First-principles data

InBP2 [P3m1]
functional: PBE+D3
density of states N(E) averaged over approximately EF ± 0.2 eV: 0.118 states/eV per atom

CuPt-ordered In0.5Ga0.5As [R3m]
functional: r2SCAN+rVV10
volume per atom: 25.3 Å^3/atom

monoclinic Zn3Cd4SeTe6 [Cm]
functional: DFT (PBEsol)
calculated density: 5.797 g cm⁻³
average nearest-neighbor distance: 2.643 Å
cell length a: 14.65 Å
length of lattice vector b: 4.412 Å
c-axis lattice parameter: 13.27 Å
β (conventional cell): 95.86 degrees

monoclinic ZrSiN2O [Cc]
functional: HSE06+D3(BJ)-ATM
calculated band gap Eg: 4.71 eV